According to HSE06-D3(BJ)//r²SCAN+rVV10, the etch step Cl2(g) → Cl (on 1 Ge) + Cl (on 1 Si) (Cl2 breaking its Cl-Cl bond) on bare Si0.5Ge0.5(100), with buckled dimers (p(2×2)) (1.22 nm² cell) (remark: not checked against measurements; one random arrangement of the alloy) has a ΔE_rxn from isolated reactants to product of -4.72 eV.